Computed values

Compound  Symmetry  System  Theory  Remark  Result  observed
Ag2 Al1 La8(1 1 0) surface  #12  9.8 Å thick  r²SCAN+SOC  -  DOS near EF (about ±0.2 eV) 1.235 states/eV per atom  -
Al4 Ni2 Pt1 Ru1(1 1 0) surface  #99  8.5 Å thick  HSE06 hybrid DFT  -  vacuum work function 4.89 eV  -
A-type Y2O3(10-11) surface  -  22.1 Å thick  r2SCAN meta-GGA  -  VBM depth below vacuum 1.89 eV  -
Zn6S5Te  C2  -  PET-OMAD-S (machine-learned potential)  without LO-TO splitting  maximum zone-center phonon frequency (no LO-TO splitting) 325 cm-1  -
S3 Se2 Sn6  #5  -  r2SCAN meta-GGA  -  mean bond length at the S site for 6-fold coordination 2.929 Å; mean bond length at the Se site for 6-fold coordination 3.020 Å  -
In1 P1(1 0 0) surface  #136  7.2 Å thick  DFT-LDA  -  calculated minimum vertical band gap 1.157 eV  bulk In1 P1 (F-43m): band gap = 1.34 eV (298 K)
rock-salt SnSe  Fm-3m  Nb substituting for Sn, 1 in 16  r2SCAN meta-GGA  -  length of lattice vector a 5.991 Å; mean dopant-site bond length (CN = 6) 2.822 Å; relative variation of the volume per atom -1.565 %  -
Al4 Co2 Cu1(1 0 1) surface  #139  11.0 Å thick  r²SCAN+rVV10  -  DOS near EF (about ±0.2 eV) 0.590 states/eV per atom; spin polarization near the Fermi level -28.42 %; largest atomic spin magnetic moment 1.810 μ_B  -
Ti2MoWAg6Al6  Fmmm  -  rMS-RPBEl  -  DOS near EF (about ±0.4 eV) 0.664 states/eV per atom  -
R-Nb2O5  #12  P incorporated on the O sublattice (P_O) (next to 3 Nb), 1/30 substitution  HSE06 hybrid DFT  -  calculated largest spacing between adjacent energy levels near the Fermi level 2.192 eV; calculated gap between the highest occupied and lowest unoccupied levels 2.192 eV; total magnetization of the cell 1 μ_B; largest atomic spin magnetic moment 0.519 μ_B  undoped Nb2O5 (amorphous): band gap = 3.4 eV
stishovite (SiO2)  P42/mnm  (101) surface, 9.0 Å film  DFT-LDA  -  VBM depth below vacuum 7.29 eV  SiO2 (amorphous): ionisation energy = 9.4 eV
Au1 Ga1 Te2  #72  atomically thin sheet, 2-layer slab  r²SCAN+D3(BJ)  -  directional harmonic mean hole mass ⟨1/mh*⟩⁻¹ 0.235 m_0  -
Al3 Co1 Ir2 Ni1 Sc1  #8  -  r2SCAN meta-GGA  -  atomic volume 13.4 Å³/atom  -
Gd1 Pd1 Tl1(10-10) surface  #189  20.0 Å thick  HISS  -  calculated band gap Eg 0.00 eV  -
Al1 Cu1 Hg2 Te4  #31  As incorporated on the Te sublattice (As_Te) (site 1 of 3), doped with 12.5% arsenic  r2SCAN meta-GGA  -  calculated largest spacing between adjacent energy levels near the Fermi level 0.535 eV; calculated gap between the highest occupied and lowest unoccupied levels 0.000 eV  -
Mo1 P1  #156  Au incorporated on the Mo sublattice (Au_Mo), 1/18 substitution  r2SCAN meta-GGA  -  DOS near EF (about ±0.4 eV) 0.360 states/eV per atom  -
Au1 Ir1 Sn4  #123  -  PET-OMat-S (machine-learned potential)  -  atomic volume 23.9 Å³/atom  -
AuSb  Fm-3m  (110) surface, 8.0 Å film  HSE06 hybrid DFT  -  vacuum work function 4.74 eV  -
As2 La5 S1 Sc1  #8  -  r²SCAN+rVV10  -  DOS near EF (about ±0.4 eV) 0.993 states/eV per atom; ΔH_mix relative to Sc6As2S (C2/m) and La6As2S (C2/m) 50.89 meV atom⁻¹  -
Ca1 Ni6 Ta1  #123  -  DFT (PBEsol)  -  atomic volume 12.6 Å³/atom  -
Cd1 Hg4 S2 Se3  #8  -  r2SCAN meta-GGA  -  ΔH_mix relative to Cd5S2Se3 (Cm) and Hg5S2Se3 (Cm) -3.237 meV atom⁻¹  -
Ca1 Cu1 Ru1 Si2  -  (100)-oriented film, ≈8-Å-thick layer  HSE06 hybrid DFT  -  calculated band gap Eg 0.00 eV  -
Hf3 O8 Si1  #71  -  DFT (PBEsol)  doubtful: two programs disagree under PBEsol  atomic volume 11.2 Å³/atom  -
Ge1 O1 Se1  #144  -  WC  -  calculated band gap Eg 1.37 eV  -
Ti2CoNi2Si10  R-3m  neutral Ni vacancy, 45-atom cell, from the pure elements  r2SCAN meta-GGA  -  formation energy 2.60 eV  -
Ag2 Al1 Ti1  -  (110)-oriented film, thickness ≈ 8 Å, Nb substituted for the outermost Ti  DFT (PBEsol)  -  vacuum work function 4.42 eV  -
Fr2ZnF4  I4/mmm  S substituting for F (next to 1 Zn), 1 in 20  r2SCAN meta-GGA  -  energy of substitution 5.50 eV  -
Sc5Pd4Au  P4/mmm  (101) surface, 12.8 Å film  HSE06 hybrid DFT  -  DOS near EF (about ±0.2 eV) 0.505 states/eV per atom  -
Sc3IrGa2Al3  -  (10-10) film, about 12 Å thick (on the ordered crystal's own axes), with Si for the outermost Ga  r2SCAN meta-GGA  -  DOS near EF (about ±0.2 eV) 0.447 states/eV per atom  -
Ca1 O2 Zn1(10-10) surface  #152  6.3 Å thick  HSE06 hybrid DFT  -  calculated minimum vertical band gap 3.710 eV  -
Al2 Ba3 Ge1 Si1(1 0 0) surface  #44  10.7 Å thick  HSE06 hybrid DFT  -  DOS near EF (about ±0.2 eV) 0.721 states/eV per atom  -
Ir2 Mg1 Sc3  #123  -  optB88-vdW  -  DOS near EF (about ±0.4 eV) 0.579 states/eV per atom  -